Calculated properties

| Formula | Space group | Case | Method | Computed bandgap [eV] |
|---|---|---|---|---|
| PtSSe | P21/m | sheet, 3 layers | vdW-DF-cx | 0.21 |